Computed values

Crystal  Method  Remark  Interfacial work of separation [J/m²]
P-3m1 PtSe2(0001) on Fm-3m CaF2(111)  r²SCAN+rVV10  this method failed a lab check: work of separation  0.373